First-principles data

PBE+D3(BJ) predicts that a 2D form of Al₂SeTe has a length of lattice vector a of 3.902 Å, an average nearest-neighbor distance of 2.551 Å and a vertical height h between the lowest and highest atoms of 5.021 Å. r2SCAN gives a sheet of WTe2 (remark: doubtful: it includes the strain energy of another functional's geometry) an enthalpy of formation of -0.05 eV/atom. PET-OMAD-S+D3(BJ) (machine-learned potential) gives Al₂AsSb [P4̄m2] (SL with (m, n) = (3, 3)) an enthalpy of formation of -0.17 eV/atom. PBE+D3(BJ) gives HfSeTe [C2/m] an enthalpy of formation of -1.07 eV/atom. SevenNet-l3i5 (machine-learned potential) gives SSeSn₂ [P4/mmm] an enthalpy of formation of -0.41 eV/atom. LDA+SOC gives Ge₂LaNi₂ [I4/mmm] a DOS near E_F (about ±0.4 eV) of 0.775 states/eV per atom. PBE gives FeMnNi [I4mm] (remark: not the ground state) a length of lattice vector a of 2.444 Å, a c-axis length of 11.15 Å, a density ρ of 8.451 g/cm3, an average nearest-neighbor distance of 2.444 Å and an average distance between Ni and its 12 nearest neighbours of 2.490 Å. WC predicts that CoPdSbAs [Pmm2] (remark: doubtful: it includes the strain energy of another functional's geometry) has an enthalpy of formation of -0.24 eV/atom.